Task: estimate the optB88-vdW//rev-vdW-DF2 result for the reaction SiF* + H* → HF* + Si* on Si-terminated ZrSi2(021) (axes c < a < b) (remark: the same calculation in rev-vdW-DF2 missed its lab check).
Answer: activation energy relative to the separately adsorbed reactants 2.42 eV

Task: estimate the PW6B95-D3(BJ)//ωB97X-D3(BJ) result for the insertion SiH2Cl2(g) + GeH2(g) → GeH2ClSiH2Cl(g) (remark: the same calculation in ωB97M-V missed its lab check on activation energies).
Answer: ΔH‡ (298 K, singlet path, vs. separated reactants) -3.8 kJ mol⁻¹

Task: estimate the PBEsol on r²SCAN geometries result for Ga diffusion by exchange with a vacancy in orthorhombic MoN (space group Pnma) (Mo-site substitution plus Mo vacancy, b < c < a cell convention) (remark: not checked against measurements; the perfect host can distort, which makes this less sure; a structure wasn't relaxed in its final electronic state).
Answer: vacancy–solute binding energy, positive for attraction 0.60 eV

Q: What does r²SCAN on r²SCAN+rVV10 geometries give for a Cl atom (bonded to C of the surface) of reacted BCl3 (split into BCl2 (on C) and Cl (on C)) on bare diamond(100), with symmetric dimers (2×1) (coverage 0.99 per nm²) (remark: other products may be lower)?
A: The Cl Bader charge (ground state) is -0.25 e, the Bader charge of Cl with the core hole (hole charge included) is 0.25 e and the adsorbate's uptake of Bader electrons in response to core ionisation (overstates the charge transfer) is 0.44.

Q: What does r²SCAN on HSE06 geometries give for a N-on-B antisite in c-BN (charge +1, spin 1/2, about C3v symmetry, nucleus: B with 4 N at 1.55 to 1.57 Å, 3.79 Å from the atom with the most spin, mean of 3 alike)?
A: The ¹¹B nuclear quadrupole coupling eQV_zz/h is 0.10 MHz and the atomic spin population (Voronoi partitioning) is 0.005 electrons.

Q: What does LAK on r²SCAN geometries give for W-doped α-Ga2O3 (space group R-3c), 1.56% W on the Ga sublattice, 6.5×10²⁰ cm⁻³ (periodically doped with neutral impurities, r2SCAN cell parameters from before doping, excluding SOC) (remark: not checked against measurements; one dopant per cell can't show mixed charge states)?
A: The no. of free carriers per dopant (host conduction or valence band) is 0.00.

Task: estimate the r2SCAN meta-GGA result for an O atom (bonded to 3 Ga; 2.94 Å from the defect) at interstitial H (charge -1; as a hydroxyl; nearest metals Ga at 2.5 Å, Ga at 2.5 Å, Ga at 2.7 Å, Ga at 2.9 Å and Ga at 3.1 Å) in amorphous Ga2O3 (remark: such values missed their lab check; a learned potential made the glass; metals trap two of the electrons).
Answer: electric quadrupole coupling constant C_Q of the O-17 nucleus 6.31 MHz and electric field gradient asymmetry parameter 0.19

Task: estimate the PBE0-D3(BJ)//ωB97X-D3(BJ) result for the gas-phase ion-pair formation e⁻ + VH(OEt)3 → V(OEt)3⁺ + H⁻ + e⁻ (remark: not checked against measurements).
Answer: 0 K thermochemical threshold energy 7.89 eV

Task: estimate the G0W0@ωB97X-D3(BJ)//ωB97X-D3(BJ) result for gaseous MoBr4 (name: molybdenum tetrabromide) (remark: not checked against measurements).
Answer: vertical ionization energy from occupied level 7 (counted from the HOMO, degenerate levels as one) 13.0 eV, vertical ionization energy from occupied level 8 (counted from the HOMO, degenerate levels as one) 13.1 eV, vertical ionization energy from occupied level 9 (counted from the HOMO, degenerate levels as one) 24.3 eV and vertical ionization energy from occupied level 10 (counted from the HOMO, degenerate levels as one) 24.5 eV

Q: What does HSE06 hybrid DFT give for a Si dangling bond (backed by two C and one N) with added OH near the interface of nitrided SiO2 on 4H-SiC(11-20) (d = 0.7 Å into 4H-SiC from interface 1) (remark: one site in one model; the site was built around H, so may be tight; a lower structure may be missing; its depth differs with its charge; not checked against measurements)?
A: The E_B vs. free OH radical, positive if bound, constant charge 0 is 5.50 eV, the binding energy (positive if bound) relative to a free OH radical (Fermi level at the VBM of 4H-SiC) is 4.11 eV, the binding energy (positive if bound) relative to a free OH radical (Fermi level at mid-gap of 4H-SiC) is 5.50 eV and the binding energy (positive if bound) relative to a free OH radical (Fermi level at the CBM of 4H-SiC) is 5.12 eV.

Q: What does r²SCAN+rVV10 on rescaled r²SCAN geometries give for B migration by the interstitial mechanism in ZrC (space group Fm-3m) (remark: not checked against measurements)?
A: The migration barrier for 3D diffusion without ZPE correction is 0.41 eV and the 3D diffusion barrier with r2SCAN zero-point correction is 0.41 eV.

Task: estimate the RPBE//r²SCAN+rVV10 result for the etch step (*Ge)2(*GeH)Ge(OH) + HCl(g) → (*Ge)2GeCl(OH) + *GeH2 (HCl breaking the Ge-Ge dimer bond) on (2×1)-reconstructed Ge(100) surface with one OH/H pair on every dimer and all OH on the same side of the row (reacting Ge with initial Ge–O 1.80 Å and Ge–Ge 2.44, 2.45, 2.51 Å, 2.51 Å bond cleaved, 1.28 nm² supercell) (remark: not checked against measurements).
Answer: relative energy of the product (separated reactants = 0) -0.07 eV

Q: What does TASK give for zinc on the aluminum site near the interface of a-Al2O3 on a-InGaZn4O7 (1.9 Å from interface 2 in a-Al2O3, coordinated by 5 O) (remark: one site in one model; involves a charge at which the stack's own anions bond to each other; not converged with the cell's size; the same calculation in HSE06 missed its lab check)?
A: The spacing of the (q/q−1) and (q+1/q) charge transition levels, U_eff = ε(q/q−1) − ε(q+1/q), at q = 0 is 0.02 eV.

Q: What does r2SCAN meta-GGA give for a Zn atom (bonded to 4 O; 3.31 Å from the defect) at interstitial H (charge -1; as H on metal; nearest metals Zn at 1.6 Å, Ga at 2.1 Å, Ga at 2.4 Å, Zn at 3.0 Å and Zn at 3.1 Å) in amorphous oxide of Ga and Zn in the atomic ratio 1:1 (remark: not checked against measurements; a learned potential made the glass; usually not the lowest form at this charge; without the cell's charged background, about 0.2 eV higher per unit of positive charge; with the core hole its sign may differ)?
A: The initial-state Zn 1s core-level binding energy shift relative to the Zn average in the defect-free film is 0.09 eV and the ΔE_B(Zn 1s, initial state) with respect to the same site in the defect-free cell is -0.03 eV.

Q: What does rev-vdW-DF2 give for MoF6 on clean Ta(110) (undissociated, 0.81 molecules/nm²) (remark: partly dissociated, with a bond stretched by over 18%; at best metastable, as a reacted form is lower in r2SCAN+rVV10)?
A: The min. d(F–Ta), adsorbate F to surface Ta is 2.08 Å.

Q: What does r²SCAN-D4//ωB97X-D3(BJ) give for the intermediate complex on the reactant side of the transition state for the gas-phase insertion SiH2Cl2 + GeH2 → GeH2ClSiH2Cl (2S+1 = 1) (remark: not checked against measurements)?
A: The H(298 K) − ΣH(free reactants, 298 K) is -42.3 kJ mol⁻¹.